DFT results

Task: estimate the r2SCAN+rVV10 result for rhombohedral sodium lead indium chloride NaPb2InCl6 [#146].
Answer: energy offset between the first and second valence bands 0.93 eV

Task: estimate the HSE06 result for Na2ThAs2 [P-3m1].
Answer: computed energy band gap 1.80 eV